DFT results

Na2BeSiO4 [P21/c] | r²SCAN with HSE06 band edges (remark: only lower bounds) | p-type pinning level above the valence band edge 0.71 eV | n-type Fermi-level limit below the conduction band edge 0.67 eV